First-principles data

O vacancy occupied by two H in amorphous In-Ga-Zn oxide with In:Ga:Zn = 4:1:1, EF at the CBM, chemical potentials referenced to ½O2 and ½H2 | HSE06 (relaxed in HSE06) (remark: a learned potential made the glass; not checked against measurements) | standard deviation over sites of the formation energy (charge +2) 0.35 eV | standard deviation over sites of the formation energy (charge 0) 0.41 eV
CaAg (Cmcm), (100)-oriented single crystal, current in the (100) plane at 90° to [001], completely diffuse boundary scattering at the surfaces | r²SCAN + a Boltzmann size-effect model (remark: not checked against measurements; its bulk resistivity comes from a calculation that missed its lab check) | square-wire resistivity at 295 K (5 nm wide) 48.8 μΩ cm | square-wire resistivity at 295 K (10 nm wide) 31.4 μΩ cm | square-wire resistivity at 295 K (20 nm wide) 22.2 μΩ cm
reaction Ni(CH2CHCH2)Cp(g) + SiH2I2(g) → NiSi(s) + 8/5 CpH(g) + 1/5 H2(g) + 2 HI(g) | RPBE//rev-vdW-DF2 (remark: this method missed its lab check, putting depositions too far uphill) | electronic reaction energy 0.06 eV | reaction free energy with each gas at 1 bar (200 °C) -1.13 eV | reaction free energy with each gas at 1 bar (300 °C) -1.35 eV | reaction free energy with each gas at 1 bar (400 °C) -1.57 eV
one zinc atom on free-standing monolayer 1H-WSe2 with one tungsten vacancy, adsorbed from above, 80-atom sheet supercell | HSE06+rVV10 on r²SCAN+rVV10 geometries | highest filled level relative to the vacuum (on the atom's side) -5.39 eV | lowest empty level relative to the vacuum (on the atom's side) -4.75 eV
one rhenium atom on free-standing monolayer 1H-MoSe2 with one molybdenum vacancy | HSE06+rVV10 on r²SCAN+rVV10 geometries (remark: the same calculation in r2SCAN+rVV10 missed its lab check) | energy relative to an adatom on the pristine sheet (at its deepest site) -11.38 eV
SrZrO3 with the perovskite structure, film orientation (001), biaxial strain 0%, space group Pnma (No. 62), pseudocubic frame with a ≤ b, single domain, temperature 0 K, constant strain | GGA-PBEsol (remark: not checked against measurements) | mean static permittivity 38.6 | static permittivity normal to the film 38.1 | static permittivity along a 36.8 | static permittivity along b 41.0 | static permittivity along c 38.2
free-standing ZrO2 slab (parent phase: tetragonal P42/nmc, orientation: (100), cation layers: 8), indices referred to a 3.6 × 3.6 × 5.2 Å cell, in-plane lattice parameters optimized, as-cut areas used, clean surfaces | HSE06 on r²SCAN+rVV10 geometries (remark: not checked against measurements; the film left that phase as it relaxed, and what it became depends on the search; the k-mesh can miss a band edge) | ionisation energy (mean of both faces) 7.56 eV | electron affinity (mean of both faces) 2.06 eV | calculated band gap (counting any surface states) 5.50 eV
4H-SiC (P63mc), Cu on C's site, 4H polytype, quasi-cubic (k) C site, neutral, 3 unpaired electrons, 1e20 defects/cm³ | HSE06 (partly with r²SCAN force constants) + T-matrix and Boltzmann transport (remark: the same calculation in r2SCAN missed its lab check; leaves out scattering by the defect's spin or reorientation; from a small supercell, whose images affect the defect strongly) | lattice thermal conductivity at 300 K (perpendicular to c) 183 W/(m K) | lattice thermal conductivity at 300 K (along c) 161 W/(m K)
dried amorphous SiO2, with strained, exposed Si and 1.4 free OH per nm², reaction [C2H6N]* + MoCl5 → Cl* + [C2H6N]MoCl4 at a full inhibitor layer of (dimethylamino)trimethylsilane (bound by SiMe3(NMe2) → SiC3H9* + C2H6N*; 0.7 per nm²), 1.45 nm² cell, gas at 10 Pa | transition-state theory on HSE06-D3(BJ)//r²SCAN+rVV10 (remark: not checked against measurements; one patch of a glass that a learned potential made; the slab has a lower form; with estimated vibrations) | log10 of the net rate per site in s⁻¹, ignoring competing reactions (250 °C) -7.8 | log10 of the net rate per site in s⁻¹, ignoring competing reactions (400 °C) -6.3 | log10 of the net rate per site in s⁻¹, ignoring competing reactions (550 °C) -5.3
WSi2 (I4/mmm), interstitial copper (Cu_i) diffusion | optB86b-vdW on r²SCAN geometries (remark: not checked against measurements; may not be converged with the cell's size) | solution energy at the highest saddle (against bulk Cu) 6.36 eV
the Ir vacancy on fcc Ir(210), in a larger cell of 180 sites, ideal cut | GGA-PBEsol (remark: not checked against measurements; this ideal face wouldn't be stable in equilibrium) | formation energy (against the bulk) -0.21 eV
gas-phase dissociative electron attachment e⁻ + MoMeCl4 → MoMeCl3⁻ + Cl | r²SCAN-D4//ωB97X-D3(BJ) (remark: not checked against measurements) | thermochemical threshold energy at 0 K 0.19 eV
decomposition of surface-bound RuCl3 to surface-bound RuCl2 and chlorine adatom on Ru(0001) | rev-vdW-DF2 (remark: this method puts whole depositions too far uphill) | reaction energy (each species adsorbed separately) -0.90 eV
MeOH adsorbed on bare β-Mo2N(001), coverage 0.69 × 10¹⁴ cm⁻², molecular state | r²SCAN+rVV10 (remark: the surface is metastable, as it has a lower form) | net Bader charge on the adsorbate 0.00 e | work function change on adsorption -0.49 eV
W in place of Hf at the 180° domain wall on (010) in polar orthorhombic (Pca21) HfO2, with the tetragonal pattern kept and the polar layers in register, charge +2, defect at (0, 0, 0) of the non-polar parent's cell, one defect per 53 Å² of wall, wall moving with oxygen staying in its cation tetrahedron | r²SCAN+rVV10 (remark: not checked against measurements; uncorrected for its images' field, which can attract the wall) | barrier for the wall to step through the defect (easier direction) 0.451 eV | barrier for the wall to step through the defect (harder direction) 0.705 eV | highest overall climb for the wall to pass the defect (easier direction) 0.892 eV | highest overall climb for the wall to pass the defect (harder direction) 0.893 eV
wurtzite-type ZnO with magnesium substituted on 66.7% of the cation sites, (0001) layer biaxially strained by +1%, one Mg32Zn16O48 quasirandom cell, no configurational averaging | r²SCAN+rVV10 | mean Bader charge of Mg 1.73 e | mean Bader charge of Zn 1.27 e | mean Bader charge of O -1.58 e